Simulation summary

Calculations on the etch step (*Si)(*SiH)SiF2 + F2(g) → (*Si)SiF3 + *SiHF (F2 breaking the Si-Si chain bond; once the site has reacted with 1 HF) on slab of Si(110) whose top-layer atoms are each capped with one H (1.25 nm² cell) with r²SCAN+rVV10 (remark: its k-points omit Γ, so the gap may be too wide) yield a slab valence band maximum (VBM) including surface states, relative to vacuum, before reaction of -5.50 eV and a vacuum-aligned LUMO level of the starting slab of -3.45 eV.